First-principles data

1. tetragonal Mg4O5Zn (I4/m, #87): HSE06 hybrid DFT calculated E_g (direct) 5.80 eV